At the r2SCAN meta-GGA level, an excess Nb atom in non-crystalline Ru50Zr50 (largest-void insertion with ionic relaxation, mean of the per-site values) (remark: not checked against measurements; a learned potential made the glass; some hops end in hardly any well) shows an E_sol at the TS of the minimum-barrier hop (vs. bulk Nb) of 1.89 eV.
According to r2SCAN+rVV10, the etch step (*N)2(*NH)SiF + HCl(g) → (*N)(*NH)SiClF + *NH (HCl breaking the Si-N back bond (to *N)) on β-Si3N4(0001) slab covered with 6.0 F/nm² and 6.0 NH/nm² (cell area 1.50 nm²) (remark: the saddle covers only a later part of the step; so low a frequency is only rough) has a TS imag. freq. (lower limit) of 114 cm-1.